Computed values

crystal & space group & theory & result \\
\hline
Ti2ReMoS8 & P3m1 & PBE+D3(BJ) & cell volume per atom 17.7 Å³/atom \\
Ca5Ni9As7 & P-6 & PBE & magnetization M 0.00 μ_B/atom \\